* Pb3 Sb8 in R-3m, No. 166, wavelength: 633, thickness: 10: r²SCAN lowest of the three principal plasma energies 1.81 eV, intermediate principal plasma energy normalized to the largest 1, reflectivity at 633 nm 83 %, plasmonic FOM (−Re ε/Im ε) at 633 nm 1.09, color coordinate L* 93, CIELAB a* 0.00
* Sc1 Tb1 Te1 in P4/nmm, No. 129, wavelength: 633, thickness: 10: GGA-PBEsol lowest of the three principal plasma energies 1.62 eV, intermediate principal plasma energy normalized to the largest 1, reflectivity at 633 nm 52 %, plasmonic FOM (−Re ε/Im ε) at 633 nm 0.00, color coordinate L* 76, CIELAB a* -1
* Ho3 N1 Sn1 in Pm-3m, No. 221, wavelength: 633, thickness: 10: GGA-PBEsol lowest of the three principal plasma energies 4.27 eV, intermediate principal plasma energy normalized to the largest 1, energy width ΔE of the transparent range above the lowest plasmon resonance 0.00 eV, reflectivity at 633 nm 45 %, plasmonic FOM (−Re ε/Im ε) at 633 nm 0.00, color coordinate L* 72
* Ni4 Sc3 Si4 in Immm, No. 71: r²SCAN+rVV10 lowest of the three principal plasma energies 2.12 eV, intermediate principal plasma energy normalized to the largest 0.80, plasmonic FOM (−Re ε/Im ε) at 633 nm 0.00
* Al1 O1 Sc3 in Pm-3m, No. 221: r²SCAN lowest of the three principal plasma energies 3.72 eV, intermediate principal plasma energy normalized to the largest 1, solar absorption efficiency of a flat surface 48 %, visible light transmittance of a film 10 nm thick 18 %, plasmonic FOM (−Re ε/Im ε) at 633 nm 0.00, reflectivity at 633 nm 57 %
* Sc3SiC in Pm-3m, wavelength: 365, thickness: 10: r²SCAN lowest of the three principal plasma energies 3.15 eV, intermediate principal plasma energy normalized to the largest 1, energy width ΔE of the transparent range above the lowest plasmon resonance 0.18 eV, reflectivity at 365 nm 49 %, plasmonic FOM (−Re ε/Im ε) at 365 nm 0.00, color coordinate L* 72
* Se3 Sn2 Tl1 in Immm, No. 71: r²SCAN+rVV10 lowest of the three principal plasma energies 3.66 eV, intermediate principal plasma energy normalized to the largest 0.73, solar absorption efficiency of a flat surface 50 %, visible light transmittance of a film 10 nm thick 16 %, plasmonic FOM (−Re ε/Im ε) at 633 nm 0.00, reflectivity at 633 nm 49 %
* Ca4 O5 Tl1 in I4/m, No. 87: r²SCAN+rVV10 lowest of the three principal plasma energies 0.41 eV, intermediate principal plasma energy normalized to the largest 0.11, solar absorption efficiency of a flat surface 75 %, visible light transmittance of a film 10 nm thick 89 %, plasmonic FOM (−Re ε/Im ε) at 633 nm 0.00, reflectivity at 633 nm 12 %
* Bi2 K5 Sb2 in C2/m, No. 12, wavelength: 633, thickness: 10: r²SCAN lowest of the three principal plasma energies 0.44 eV, intermediate principal plasma energy normalized to the largest 0.39, energy width ΔE of the transparent range above the lowest plasmon resonance 0.56 eV, reflectivity at 633 nm 27 %, plasmonic FOM (−Re ε/Im ε) at 633 nm 0.00, color coordinate L* 59
* Y4Pd3Al16 in P4/mmm, wavelength: 633, thickness: 10: GGA-PBEsol lowest of the three principal plasma energies 2.01 eV, intermediate principal plasma energy normalized to the largest 1, reflectivity at 633 nm 58 %, plasmonic FOM (−Re ε/Im ε) at 633 nm 0.00, color coordinate L* 82, CIELAB a* -1
* InZr4S8 in R-3m: r²SCAN lowest of the three principal plasma energies 0.54 eV, intermediate principal plasma energy normalized to the largest 1, solar absorption efficiency of a flat surface 72 %, visible light transmittance of a film 200 nm thick 6 %, plasmonic FOM (−Re ε/Im ε) at 555 nm 0.00, reflectivity at 555 nm 30 %
* N4 Sc3 Ti1 in Pm-3m, No. 221: r²SCAN lowest of the three principal plasma energies 4.42 eV, intermediate principal plasma energy normalized to the largest 1, solar absorption efficiency of a flat surface 61 %, visible light transmittance of a film 10 nm thick 79 %, plasmonic FOM (−Re ε/Im ε) at 633 nm 0.00, reflectivity at 633 nm 13 %
* Sb3 Se6 Si1 in R3, No. 146, wavelength: 1400, thickness: 10: r²SCAN lowest of the three principal plasma energies 1.88 eV, intermediate principal plasma energy normalized to the largest 1, reflectivity at 1400 nm 42 %, plasmonic FOM (−Re ε/Im ε) at 1400 nm 0.00, color coordinate L* 72, CIELAB a* 1
* Ni7 Ti6 in I4/mmm, No. 139, wavelength: 633, thickness: 10: r²SCAN lowest of the three principal plasma energies 1.73 eV, intermediate principal plasma energy normalized to the largest 0.99, reflectivity at 633 nm 40 %, plasmonic FOM (−Re ε/Im ε) at 633 nm 0.00, color coordinate L* 73, CIELAB a* -2
* tetragonal tungsten disilicide in I4/mmm, No. 139: r²SCAN lowest of the three principal plasma energies 2.62 eV, intermediate principal plasma energy normalized to the largest 0.89, solar absorption efficiency of a flat surface 57 %, visible light transmittance of a film 200 nm thick 1 %, plasmonic FOM (−Re ε/Im ε) at 555 nm 0.00, reflectivity at 555 nm 46 %
* ordered LaTe$_{0.75}$S$_{0.25}$ in R-3m, No. 166, wavelength: 633, thickness: 10: r²SCAN lowest of the three principal plasma energies 2.80 eV, intermediate principal plasma energy normalized to the largest 1, reflectivity at 633 nm 30 %, plasmonic FOM (−Re ε/Im ε) at 633 nm 0.26, color coordinate L* 49, CIELAB a* 12
* Mo1 Sc2 in P4/nmm, No. 129, wavelength: 633, thickness: 10: GGA-PBEsol lowest of the three principal plasma energies 1.94 eV, intermediate principal plasma energy normalized to the largest 1, reflectivity at 633 nm 53 %, plasmonic FOM (−Re ε/Im ε) at 633 nm 0.02, color coordinate L* 78, CIELAB a* 0.00
* C1 N1 Ta4 in C2/m, No. 12, wavelength: 633, thickness: 10: r²SCAN lowest of the three principal plasma energies 5.26 eV, intermediate principal plasma energy normalized to the largest 0.90, reflectivity at 633 nm 53 %, plasmonic FOM (−Re ε/Im ε) at 633 nm 0.00, color coordinate L* 77, CIELAB a* 0.00
* Al1 Sn2 Zr5 in I4/mcm, No. 140, wavelength: 633, thickness: 10: GGA-PBEsol lowest of the three principal plasma energies 1.84 eV, intermediate principal plasma energy normalized to the largest 0.58, reflectivity at 633 nm 48 %, plasmonic FOM (−Re ε/Im ε) at 633 nm 0.00, color coordinate L* 75, CIELAB a* 0.00
* Ca5CuPb3 in P63/mcm, wavelength: 555, thickness: 200: GGA-PBEsol lowest of the three principal plasma energies 1.62 eV, intermediate principal plasma energy normalized to the largest 0.49, reflectivity at 555 nm 58 %, plasmonic FOM (−Re ε/Im ε) at 555 nm 0.25, color coordinate L* 81.3, CIELAB a* 0.00
* Bi1 In1 Sn1 in I4$_{1}$md, No. 109, wavelength: 555, thickness: 200: GGA-PBEsol lowest of the three principal plasma energies 2.16 eV, intermediate principal plasma energy normalized to the largest 1, reflectivity at 555 nm 47 %, plasmonic FOM (−Re ε/Im ε) at 555 nm 0.00, color coordinate L* 74.8, CIELAB a* 1
* Sc2Sn5 in Pmmn, wavelength: 633, thickness: 10: GGA-PBEsol lowest of the three principal plasma energies 2.88 eV, intermediate principal plasma energy normalized to the largest 0.95, reflectivity at 633 nm 66 %, plasmonic FOM (−Re ε/Im ε) at 633 nm 0.43, color coordinate L* 83, CIELAB a* 2
* PbHgSe in Cmme, wavelength: 633, thickness: 10: r²SCAN lowest of the three principal plasma energies 2.59 eV, intermediate principal plasma energy normalized to the largest 0.92, reflectivity at 633 nm 49 %, plasmonic FOM (−Re ε/Im ε) at 633 nm 0.00, color coordinate L* 77, CIELAB a* -1
* Zr6Sn2O in P4/mnc, wavelength: 555, thickness: 200: GGA-PBEsol lowest of the three principal plasma energies 2.19 eV, intermediate principal plasma energy normalized to the largest 0.92, reflectivity at 555 nm 51 %, plasmonic FOM (−Re ε/Im ε) at 555 nm 0.00, color coordinate L* 76.7, CIELAB a* 1